HSE06 on r2SCAN geometries gives an In atom (bonded to 6 O; 2.60 Å from the defect) at interstitial H (charge +1; as a hydroxyl; nearest metals Ga at 2.5 Å, In at 2.5 Å, In at 2.6 Å, In at 2.6 Å and In at 3.1 Å) in amorphous In-Ga oxide (In:Ga = 3:1) (remark: such values missed their lab check, which had only other elements; a learned potential made the glass) a ¹¹⁵In quadrupole coupling C_Q (eQV_zz/h) of -223 MHz.
PBE0-D3(BJ)//ωB97X-D3(BJ) gives an intermediate of the gas-phase ligand exchange Mo(CH2CHCH2)Cp(CO)2 + BCl3 → MoCpCl(CO)2 + BCl2CH2CHCH2 (spin multiplicity 1, containing both the breaking and the forming bonds) (remark: not checked against measurements) an enthalpy minus the summed enthalpies of the isolated reactants, all at 298 K of -32.1 kJ/mol.
rev-vdW-DF2 predicts that CH3CH2O adsorbed on Ir(111) precovered with 7.8 Cl per nm² (1.03 nm² cell) (remark: the layer rearranges into a higher form than its reference, and a lower one may exist; the search may have missed a lower arrangement of the layer) has a closest O(ads)–Ir(surf) contact of 1.93 Å, a longest C–H bond in the adsorbed species of 1.11 Å, a C-C bond length of the adsorbed species of 1.52 Å and a C–O bond distance in the adsorbate of 1.42 Å.
r2SCAN with semicore states gives an In atom (bonded to 5 O at 2.07 to 2.50 Å) in In-Zn-O in the amorphous phase (In:Zn at. ratio 2:1) (pristine structure from quench run 7) (remark: such values missed their lab check, which had only other elements; a learned potential made the glass) a ¹¹⁵In quadrupole coupling C_Q (eQV_zz/h) of 211 MHz.
PBEsol ΔSCF on r2SCAN geometries gives a C atom (bonded to 5 Ti at 2.04 to 2.10 Å; 2.1 Å from the defect's centre; 1.9 Å into the electrode from the electrode's outer plane) at a Ti vacancy (in the electrode's outer plane) in a stack of amorphous HfO2 between Ti3AlC(001) electrodes (remark: atoms' shifts narrowly missed their lab check; one small model of the interface; the stack's own moments are left out) a C 1s chemical shift relative to the same atom in the absence of the defect of -0.33 eV, an initial-state component of the C 1s CLS vs. the same atom in the defect-free cell of -0.18 eV and a core-hole screening contribution to the C 1s shift with respect to the same atom in the absence of the defect of -0.15 eV.
RPBE on rescaled r2SCAN geometries gives a free-standing (110) nanofilm (thickness 5.06 nm) of nickel monoaluminide (NiAl) (space group Pm-3m) (25-atomic-layer film with current flowing along [001] at 300 K) (remark: not checked against measurements) a width-normalized ballistic conductance of 58.6 G₀/nm, a conductance per unit cross-section in the ballistic limit of 0.881 ×10¹⁵ S/m², a ballistic G/A as a fraction of the bulk value of 0.912 and a conductivity normalised by its bulk value at the same constant τ of 0.807.
HISS gives interstitial H near the HfO$_{2}$/Si(001) interface (lower Si(001)/HfO$_{2}$ interface 2, 7.9 Å into the Si, charge +1 bonded to 2 Si, charge -1 bonded to 1 Si) (remark: one site in one model; a metastable level in HSE06; its depth differs with its charge; the same calculation in HSE06 missed its lab check) a 0/-1 CTL with respect to the VBM of Si of 1.05 eV.
r2SCAN+rVV10//rev-vdW-DF2 predicts that *CH$_{3}$OH → *CH$_{2}$OH + *H on Ni$_{2}$Al$_{3}$(10-11) (Al-terminated) (remark: the same calculation in rev-vdW-DF2 missed its lab check) has a transition-state energy relative to the adsorbed reactant of 1.41 eV and a saddle-point energy with respect to the gaseous reactant of 0.38 eV.